| formula | system | functional | remark | relative energy (polar Pca2_1 film = 0) [meV per formula unit] |
|---|---|---|---|---|
| tetragonal (P42/nmc) ZrO2 with N on 3.12% of the anion sites and compensating vacancies on 1.56% of the O sites | clamped to the polar phase's (111) plane at -2% biaxial strain, in its own lowest orientation, Zr32O61N2 cell | r2SCAN+rVV10 | this method missed its lab check | -9.4 |
| HfO2:Ba (Pca2₁, 6.25% cation-site substitution, 3.12% of O sites vacant for charge balance) | polar-phase (001) in-plane lattice, ε_∥ = -2%, this phase in its lowest-energy epitaxial orientation, single quasirandom Hf30Ba2O62 supercell | LDA | not checked against measurements | -22.7 |
| Y-substituted Pbca HfO2 (antipolar orthorhombic), Y/(all cations) = 6.25%, compensating O vacancy site fraction = 1.56% | polar-phase (001) in-plane lattice, ε_∥ = 0%, this phase in its lowest-energy epitaxial orientation, single quasirandom Hf30Y2O63 supercell | r2SCAN+rVV10 | not checked against measurements | -14.6 |
| Lu-substituted Pbca HfO2 (antipolar orthorhombic), Lu/(all cations) = 6.25%, compensating O vacancy site fraction = 1.56% | polar-phase (001) in-plane lattice, ε_∥ = 0%, this phase in its lowest-energy epitaxial orientation, single quasirandom Hf30Lu2O63 supercell | PBEsol | not checked against measurements | -11.1 |
| Hf0.5Zr0.5O2 (Pca2₁) | polar-phase (011) in-plane lattice, ε_∥ = +1%, this phase in its lowest-energy epitaxial orientation, single quasirandom Hf16Zr16O64 supercell | HSE06 on r2SCAN+rVV10 geometries | not checked against measurements | 0.0 |
| ZrO2 (Pca2₁) | on a (011) polar-phase template at -1% epitaxial strain, each phase in its own minimum-energy orientation | HSE06 on r2SCAN+rVV10 geometries | not checked against measurements | 0.0 |
| ZrO2:Ga (Pca2₁, 6.25% cation-site substitution, 1.56% of O sites vacant for charge balance) | polar-phase (001) in-plane lattice, ε_∥ = 0%, this phase in its lowest-energy epitaxial orientation, single quasirandom Zr30Ga2O63 supercell | r²SCAN | not checked against measurements | 0.0 |
| monoclinic (P21/c) Hf0.5Zr0.5O2 with Sc on 12.5% of the cation sites and compensating vacancies on 3.12% of the O sites | clamped to the polar phase's (001) plane at 0% biaxial strain, in its own lowest orientation, one quasi-random Hf14Zr14Sc4O62 cell | LDA | not checked against measurements | -26.9 |